monoclinic In2Ca2SbAs (space group Pm, no. 6) was studied in GGA-PBE (remark: doubtful: it includes the strain energy of another functional's geometry), where its energy of mixing from CaInSb and CaInAs in the R3m structure equals 8.365 meV/atom.